{"compound": "orthorhombic ordered Mg0.2Cd0.4Hg0.4Se", "space_group": "#44", "method": "B3PW91", "remark": "doubtful: it includes the strain energy of another functional's geometry", "configurational energy (I-4m2 ordering taken as zero) [meV/atom]": 0.441}
{"compound": "Cd3HgZn4Te8", "space_group": "R3m", "method": "PET-OMat-S (machine-learned potential)", "stiffness matrix element C44 [GPa]": 14.56, "Poisson's ratio from the Hill-averaged bulk and shear moduli": 0.310, "longitudinal acoustic velocity (polycrystalline average) [km s⁻¹]": 3.193, "vt (polycrystal) [km s⁻¹]": 1.676, "Debye characteristic temperature from elastic data [K]": 174.0}